Computed values

1. P63mc Ru7B3(0001) on Fm-3m Al(111): r2SCAN+rVV10 work of separation 4.93 J m-2, minimum atom–atom distance between film and substrate 2.42 Å, CPD 0.579 eV
2. Ti2O (10-10)/Cu2HgSiSe4 (010) interface: r2SCAN+rVV10 with HSE06 band edges (remark: this method failed a lab check: a barrier's change between two metals on one substrate) n-type SBH 0.0794 eV, p-type SBH 0.960 eV
3. ThOTe (001)/BaSnO3 (100): r2SCAN+rVV10 with HSE06 band edges valence band offset ΔE_v (positive if lower in BaSnO3) 0.465 eV, conduction band offset ΔE_c (positive if lower in BaSnO3) -1.58 eV
4. Pm-3m RuAl(100) on P42/mnm NiF2(100): r2SCAN+rVV10 (remark: this method failed a lab check: work of separation) work of separation 1.61 J m-2
5. AlTi4N3 (0001)/Zn2SnO4 (101) [spinel (111)]: r2SCAN+rVV10 (remark: this method failed a lab check: work of separation) work of separation 2.79 J m-2
6. Ti2AlN (0001)/Sb2AsS2 (20-1) interface: r2SCAN+rVV10 with HSE06 band edges (remark: this method failed a lab check: a barrier's change between two metals on one substrate) n-type SBH 0.179 eV, p-type SBH 0.427 eV
7. C2/c Cu6Sn5(100) on Pm-3m YPt3(110): r2SCAN+rVV10 work of separation 3.41 J m-2, minimum atom–atom distance between film and substrate 2.55 Å, CPD -0.300 eV
8. Ag (111)/Sc2S3 (001): r2SCAN+rVV10 (remark: this method failed a lab check: work of separation) work of separation 0.856 J m-2
9. P-6m2 TaN(10-10) on F-43m LiZnN(110), fit 2: r2SCAN+rVV10 (remark: this method failed a lab check: work of separation) work of separation 1.28 J m-2
10. MgF2 (100)/La2Zr2O7 (110): r2SCAN+rVV10 work of separation 0.619 J m-2, minimum atom–atom distance between film and substrate 1.91 Å, dipole potential step across the interface 0.886 eV
11. PbTi3O7 (001)/CaF2 (111): r2SCAN+rVV10 with HSE06 band edges valence band offset ΔE_v (positive if lower in CaF2) 3.42 eV, conduction band offset ΔE_c (positive if lower in CaF2) -2.79 eV
12. Al1 B1 Cu2 Se4 [I-4]: r2SCAN total magnetic moment per atom 0.00 μB/atom
13. interface of Ge with Si1−xGex (x = 0.15625) on a (110) Si substrate: HSE06+SOC conduction band offset ΔE_c (positive if lower in Ge) -0.102 eV, valence band offset ΔE_v (positive if lower in Si0.84375Ge0.15625) 0.923 eV, calculated E_g(Ge) 0.173 eV, calculated E_g(Si0.84375Ge0.15625) 0.993 eV
14. P42/mnm Ti2N(110) on P-3m1 La2O3(01-11): r2SCAN+rVV10 minimum atom–atom distance between film and substrate 1.97 Å, dipole potential step across the interface 2.01 eV
15. Sn (101)/LaPd3 (111), lattice match 3: r2SCAN+rVV10 work of separation 2.14 J m-2, minimum atom–atom distance between film and substrate 2.65 Å, CPD 0.395 eV
16. AuBe/a-ZrO2 interface: r2SCAN with HSE06 band edges (remark: a learned potential made the glass; doubtful) p-type SBH 3.95 eV
17. SnO on MoTeSe: r2SCAN+rVV10 with HSE06 band edges (remark: this method failed a lab check: barrier for holes) valence band offset ΔE_v (positive if lower in SnO) 0.459 eV
18. GdSi deposited on CdS (0001): r2SCAN with HSE06 band edges (remark: this method failed a lab check: a barrier's change between two contacts on one III–V crystal; this method failed a lab check: a barrier's change between two nitrides or other such compounds on Si or Ge; 4f levels left out) n-type SBH -0.613 eV, p-type SBH 2.78 eV
19. Ba3Nb2O8 (01-15)/BaMg2Bi2 (10-11), lattice match 2: r2SCAN+rVV10 work of separation 0.765 J m-2, minimum atom–atom distance between film and substrate 1.94 Å, dipole potential step across the interface -0.491 eV
20. Nb (110)/HfO2 (010) [Pbca], lattice match 2: r2SCAN+rVV10 minimum atom–atom distance between film and substrate 2.10 Å
21. P63/mmc GaSe(0001) on Cmcm Ta3N5(001): r2SCAN+rVV10 with HSE06 band edges valence band offset ΔE_v (positive if lower in Ta3N5) -0.629 eV, conduction band offset ΔE_c (positive if lower in Ta3N5) -1.07 eV
22. LaGa2 (0001)/NdGa2 (0001), lattice match 4: r2SCAN+rVV10 work of separation 3.37 J m-2, minimum atom–atom distance between film and substrate 3.26 Å, CPD 0.797 eV
23. Te1 Zn1 [F-43m]: HSE06 calculated E_g 2.24 eV; vs experimental value: band gap = 2.26 eV (298 K)
24. interface of InxGa1−xP (x = 0.5) with In0.5Al0.5As0.125P0.875 on a (001) GaAs substrate: HSE06+SOC conduction band offset ΔE_c (positive if lower in In0.5Ga0.5P) 0.0500 eV, valence band offset ΔE_v (positive if lower in In0.5Al0.5As0.125P0.875) 0.166 eV, calculated E_g(In0.5Ga0.5P) 1.94 eV, calculated E_g(In0.5Al0.5As0.125P0.875) 2.16 eV